Simulation summary

Calculations on a Ru atom (bonded to 4 O) of intact adsorbed RuO4 on Si(100)-(2×1), with one Cl on each dimer atom (coverage 0.85 per nm²) with r2SCAN+rVV10 (remark: at best metastable, as a reacted form is lower; a bond of the surface opens) yield a shortest Ru–O bond length of 1.67 angstrom, a largest bond length d(Ru–O) of 1.91 angstrom and a height along the surface normal, measured from the adsorbate-free slab's topmost heavy atom of 1.5 angstrom.
Calculations on a Ru atom (in O4Ru; bonded to 4 O) of reacted RuO4 (turned into CH3O4Ru (with CH3 from the slab, on Si)) on amorphous SiO2 surface with Si-CH3 species at an areal density of 4.1 nm⁻² (adsorbate coverage of 0.69 per nm²) with r2SCAN+rVV10 (remark: one small patch, and a learned potential made the glass; other products may be lower) yield a shortest Ru–O bond length of 1.67 angstrom, a largest bond length d(Ru–O) of 1.91 angstrom and a height along the surface normal, measured from the adsorbate-free slab's topmost heavy atom of 1.1 angstrom.